* TiSn9O20 (C2/m), neutral missing O atom (v(O)), O-rich conditions: r2SCAN meta-GGA formation enthalpy 4.3 eV
* Ba2Fe6O11 (Pnnm): r2SCAN meta-GGA largest atom-resolved magnetic moment 3.87 Bohr magnetons, spontaneous magnetization 0.00 T, energy of the lowest non-ferromagnetic order relative to the ferromagnetic state -357 meV per magnetic atom
* GdScO2 (R-3m): r2SCAN meta-GGA largest atom-resolved magnetic moment 6.89 Bohr magnetons, spontaneous magnetization 0.00 T, energy of the lowest non-ferromagnetic order relative to the ferromagnetic state -76 meV per magnetic atom
* BiInO4 (P2/c), (11-1)-oriented surface: r²SCAN+rVV10 specific surface energy 1.4 J m-2
* PmAgSb2 (P4/nmm): r²SCAN+rVV10 average volume per atom 25 Å³ per atom
* Ti4InN (P6_3/mmc): r2SCAN meta-GGA calculated bandgap 0.0 eV
* CuGeAsS (I212121), (112) surface: r2SCAN meta-GGA (remark: may be polar) specific surface energy 0.5 J m-2
* InSbSe (Pnma), (001)-oriented surface: band alignment in G0W0 (on r²SCAN's bands) E_vac − E_VBM at the G0W0 level 6.24 eV, electron affinity χ of the lowest-energy surface from G_0W_0 5.05 eV